| crystal | symmetry | system | functional | result |
|---|---|---|---|---|
| Hg$_{3}$Zn$_{5}$S$_{3}$Se$_{5}$ | P3m1, trigonal | - | HSE06 | calculated maximum gap around the Fermi energy 0.878 eV; calculated HOMO-LUMO gap 0.878 eV |
| IrCoCuAl | - | (110)-oriented slab, about 8 Å thick | HSE03 | net magnetization 0.5 μ_B/atom |